Computed values

| formula | symmetry | system | method | remark | result |
|---|---|---|---|---|---|
| m-zirconium dioxide | - | F-N pair (F(O)–N(O)), charge -1, spin 1/2, on the O site with 4 Zr at a mean 2.21 Å and the O site with 3 Zr at a mean 2.09 Å, about C1 symmetry | r2SCAN on HSE06 geometries | - | total spin population on the F atoms 0.01 electrons; total spin population on the N atoms 0.00 electrons; total spin population on the O atoms 0.29 electrons; total spin population on the Zr atoms 0.69 electrons |
| Σ41 (540)[001] symmetric tilt grain boundary in CsCl-type RhAl | - | - | r2SCAN | not checked against measurements | work of separation of the perfect crystal along the grain boundary planes 4.22 J/m^2 |
| amorphous Ga-Zn mixed oxide with a molar Ga-to-Zn ratio of 2:1 | - | O atom (bonded to 2 Ga and 1 Zn; 3.65 Å from the defect) at interstitial H (charge -1; as a hydroxyl; nearest metals Zn at 2.3 Å, Ga at 2.4 Å, Ga at 2.5 Å, Ga at 2.7 Å and Ga at 2.8 Å) | r2SCAN | such values missed their lab check; a learned potential made the glass; metals trap two of the electrons; includes a lasting rearrangement of the glass | nuclear quadrupole coupling constant C_Q of ¹⁷O 5.41 MHz; ηQ 0.69 |
| clean Ag(111) | - | ordered monolayer of the thiol C7H8S (R-SH → RS* + ½ H2, R = benzyl), 4.63 molecules per nm², 2 per cell | optB88-vdW on rev-vdW-DF2 geometries | not checked against measurements; noisy by about 0.05 eV | substrate work function before coating 4.79 eV |
| β-Ga2O3 | C2/m | P on O's site, on the O site with 3 Ga neighbours at a mean 1.91 Å, net spin 0 μB at charge +1 and 1 μB at charge 0, in a metastable form at charge +1 | HSE06 | a lower electronic state was found; one charge is never the lowest (negative U); other motions may carry the capture; one vibration describes it poorly; the host also self-traps holes; from an extrapolated curve; such barriers missed their lab check, and real ones can be far lower | Eb (Marcus), hole capture, q = 0 0.08 eV |
| Si(100)(2×1) with two H atoms per dimer (one on each Si) | - | etch step (*Si)2(*SiH)Si• + SF4(g) → (*Si)2(*SiH)SiF + SF3(g) (the dangling bond taking F from SF4), 1.18 nm² cell | r2SCAN+rVV10 | a structure isn't fully relaxed | final-state length of the newly formed Si–F bond 1.62 Å |
| H-covered Si(001)-2×1, strained by −1.5% in its plane | - | neutral In atom on Si's site, 2.29 nm² cell | r2SCAN+rVV10 | this method missed its lab check | segregation energy from the ninth atomic layer to the top atomic layer (negative if favourable) -0.43 eV; segregation energy, ninth to second atomic layer, negative values favorable -0.21 eV; segregation energy L9 → L3 (between dimer rows), negative if segregation is favoured -0.41 eV; surface segregation energy from the 9th to the 3rd atomic layer (below a dimer row), negative if favored 0.09 eV; energy to move the atom from the ninth to the fourth atomic layer in the trough between dimer rows, negative if favourable -0.27 eV; segregation energy from the ninth atomic layer to the fourth atomic layer (under a dimer row), negative if favorable 0.26 eV |
| a 6-atom Re cluster on bare NiAl(110) | - | unreacted with the surface | RPBE | the same calculation in r2SCAN+rVV10 missed its lab check | ΔE(upright or heaped − flat-lying) 0.37 eV |
| protolytic ligand substitution of NbI₅(g) with (CH₃)₂NNH₂(g) that produces Nb(CH₃N(CH₃)NH)I4(g) and releases HI(g) | - | - | transition-state theory with Eckart tunneling on PW6B95-D3(BJ)//ωB97X-D3(BJ) | the same calculation in ωB97M-V missed its lab check on rates; part of the path wasn't followed, so the barrier may be higher; overstated, as the saddle lies below the reactants | log10(k∞/cm³ molecule⁻¹ s⁻¹) at 100 °C -16.0; log10(k∞/cm³ molecule⁻¹ s⁻¹) at 200 °C -16.1; log10(k∞/cm³ molecule⁻¹ s⁻¹) at 300 °C -16.1; log10(k∞/cm³ molecule⁻¹ s⁻¹) at 400 °C -16.0 |
| α-cristobalite SiO₂(101) slab with single (Q3) silanols at a coverage of 4.9 nm⁻² | - | O atom (in a molecule with no bond to the surface; bonded to C and Si; accepting an H bond from O; one of 3 alike) of intact adsorbed Si(nPr)(OMe)3, coverage 0.61 per nm² | PBEsol ΔSCF on r2SCAN+rVV10 geometries | its lab check passed, but had no case like this | O 1s binding energy (referenced to the vacuum level of the adsorbate-free surface, calibrated to one measured line) 538.60 eV; O 1s core-level shift with respect to the substrate line 0.66 eV |
| the gas-phase abstraction TiCpCl3 + GeH3 → TiCpCl2 + GeH3Cl | - | - | transition-state theory with Eckart tunneling on ωB97M-V//ωB97X-D3(BJ) | not checked against measurements | log10(k∞/cm³ molecule⁻¹ s⁻¹) at 100 °C -15.5; log10(k∞/cm³ molecule⁻¹ s⁻¹) at 200 °C -15.3; log10(k∞/cm³ molecule⁻¹ s⁻¹) at 300 °C -15.1; log10(k∞/cm³ molecule⁻¹ s⁻¹) at 400 °C -14.9 |
| wurtzite ZnO with Na on 8.33% of the cation sites and Sc on 8.33% of the cation sites | - | stress-free, one quasi-random Zn40Na4Sc4O48 cell | HSE06 | not checked against measurements | thickness-mode electromechanical coupling coefficient kt² 9.7 % |